tetragonal SnSb₂ (space group P4/mmm), (101) slab / r2SCAN+rVV10 / specific surface energy: 0.56 J m⁻²
hexagonal NbC₈ (space group P6/mmm), (101̄2) slab / DFT (LDA) / specific surface energy: 0.45 J m⁻²
cubic ScHfPd₆ (space group Fm3̄m), (111) slab / DFT-r2SCAN / specific surface energy: 1.84 J m⁻²
Ag3Cd3In (space group I4mm), (112) surface / DFT-r2SCAN / specific surface energy: 0.66 J m⁻²